We ran HISS on a pair made of a nitrogen-site vacancy and silicon-site titanium in β-Si₃N₄ [P6₃/m] (N site, CN = 3 (Si), d_avg = 1.73 Å, M = 0 μB (q = +3), 1 μB (q = +2), metastable at q = +3) (remark: one charge is never the lowest (negative U); this method missed its lab check) and found that its trap level Et − Ev (3+/2+) is 0.78 eV and its trap depth Ec − Et (3+/2+) is 5.85 eV.
We ran RPBE//r²SCAN+rVV10 on the etch reaction LaF3(s) + CF3COOH(g) → LaF2(CF3COO)(g) + HF(g) of bulk LaF3 [P-3c1] (remark: only r2SCAN+rVV10 has a lab check's verdict) and found that its overall reaction energy, normalised to the number of atoms removed is 2.27 eV.